First-principles data

1. Ge$_5$Se$_7$ (C2/m): PBEsol mean atomic volume 22.0 Å³ per atom
2. Be$_2$SnPbAs$_4$ (I-4), external pressure of 4 GPa: HSE06 calculated bandgap 0.53 eV
3. TaMo$_3$S$_5$Te$_3$ (P3m1): HSE06+D3(BJ) (remark: doubtful: it includes the strain energy of another functional's geometry) E$_{form}$ -0.77 eV atom⁻¹
4. NbW$_3$Se$_5$Te$_3$ (P3m1), +3% [0001] uniaxial strain: HSE06 calculated bandgap 0.00 eV